First-principles data

With RPBE//r2SCAN+rVV10, we obtain for the etch step (*O)2Si(OH)2 + H2O(g) + H2O(g) → (*O)Si(OH)3 + *OH + H2O(g) (H2O breaking the Si-O back bond, with a second H2O as the proton's relay) on amorphous SiO2 with an OH coverage of 4.1 nm⁻² (initial first coordination shell of one Si: four O neighbors at 1.60, 1.63, 1.64, 1.64 Å, in-plane cell area 1.45 nm²) (remark: not checked against measurements; one patch of a glass that a learned potential made; one site of one small amorphous model; the surface is metastable, as it has a lower form) a total co-adsorption energy of the two molecules in the initial state, negative for binding of -0.66 eV.
Calculations on the etch step (*Si)2SiF2 + HF(g) + H2O(g) → (*Si)SiF3 + *SiH + H2O(g) (HF breaking the Si-Si back bond, with H2O as the proton's relay; once the site has reacted with 1 HF) on Si(100)-(2×1):H with one H on each dimer atom (1.18 nm² surface cell) with r2SCAN+rVV10 (remark: not checked against measurements) yield a total co-adsorption energy of the two molecules in the initial state, negative for binding of -0.85 eV, a reaction energy from the separated reactants to the separated products of -1.29 eV, an energy of the adsorbed product state with respect to the separated reactants of -1.41 eV and an energy change on desorption of the gaseous product of 0.12 eV.